Simulation summary

Calculations on Nb₃Al₂N in P4₁32 with r2SCAN, quasi-harmonic to first order yield a r2SCAN-calculated average linear thermal expansivity at T = 300 K of 6.69 ppm/K, a mean linear CTE (300–1000 K, r2SCAN) of 7.6 ppm/K, a mode-averaged Grüneisen parameter at 300 K calculated with the r²SCAN functional of 1.67 and a (∂P/∂T)_V at 300 K (r2SCAN) of 4.08 MPa/K.